Computed values

Within PBEsol, IrNi2CuPtAl5 (space group Cm) is found to have a density of states within about 0.4 eV of the Fermi level of 0.347 states/eV per atom and an energy of mixing from IrNi2Cu2Al5 and IrNi2Pt2Al5 in the Cm structure of 2.338 meV/atom. A neutral Si-on-Ge antisite defect (next to 6 Co and 3 Ti) in Ti3Co3Ge2Si (space group P3, trigonal) (27 atoms/cell) was studied in r2SCAN, where its density of states within about 0.4 eV of the Fermi level equals 0.667 states/eV per atom. Within PBE, Ga substituting for Zn (site 2 of 3) in Mg2Zn3O5 (space group R3m) (1 in 9) is found to have a substitution energy of -0.01 eV. Li2Al2Se3S (space group Pm, monoclinic) was studied in PBE, where its mean distance from S to its 4 nearest neighbours equals 2.288 Å and its mean distance from Se to its 4 nearest neighbours equals 2.534 Å. Within LDA, neutral Cu at an interstitial site in ordered AlP0.5Sb0.5 (space group P-4m2, tetragonal) (32-atom supercell, elemental reference states) (remark: doubtful: it includes the strain energy of another functional's geometry) is found to have a defect formation energy of 1.64 eV. A sheet of TiSnS2Se2 (space group P2/m) (1 layer) was studied in PW91, where its density of states within about 0.2 eV of the Fermi level equals 0.218 states/eV per atom. Y2Sc2AlIn3N8 (space group P2, monoclinic) was studied in optB88-vdW (remark: doubtful: it includes the strain energy of another functional's geometry), where its energy of mixing from Y2Sc3In3N8 and Y2Al3In3N8 in the Cmm2 structure equals 68.97 meV/atom. iridium zinc boride (Ir2ZnB2) (space group I4/mmm, tetragonal) was studied in PET-OMat-S (machine-learned potential), where its energy of formation equals -0.28 eV per atom. Within PBE, a (11-20) slab of copper indium oxide (CuInO2) (space group R3m, rhombohedral) (thickness t = 7.0 Å) is found to have an ionization potential of 4.61 eV. A (11-20) slab of ordered Sn0.25Si0.25Ge0.5 (space group R3m, rhombohedral) (H-passivated thin film, t = 8.2 Å) was studied in PBEsol, where its ionization potential equals 4.52 eV. Within LDA, the (010) surface of GeSi2N4 (space group P21/m) (7.5 Å film) (remark: doubtful: it includes the strain energy of another functional's geometry) is found to have a surface energy of 2.79 J/m². A two-dimensional structure of chromium bromide (CrBr3) was studied in revPBE, where its theoretical band gap equals 1.70 eV.